Computed values

crystal & case & method & remark & O 1s core ionization energy (relative to the vacuum level of the surface with no adsorbate, calibrated using one experimental peak) [eV] & O 1s relative binding energy (substrate line set to zero) [eV] & O 1s core-level shift excluding final-state screening, relative to the same line of the substrate [eV] & final-state term of ΔEB(O 1s) relative to the substrate peak [eV] \\
\hline
α-cristobalite SiO2(101) with 4.9 single silanols per nm² & surface O atom (bonded to Si, and to Si of the adsorbate; level with the adsorbate-free surface's top heavy atom) beside the adsorbed product of the step O-Si(SiCl3)Cl2* + NH3 → O-Si(SiCl3)Cl(NH2)* + HCl (earlier: Si2Cl6 binds at O-H and loses Cl as HCl; SiCl3 = trichlorosilyl), coverage 0.61 per nm² & r2SCAN ΔSCF on r2SCAN+rVV10 geometries & its lab check passed, but had no case like this; the product may have lower forms & 538.09 & 0.11 & 0.28 & -0.17 \\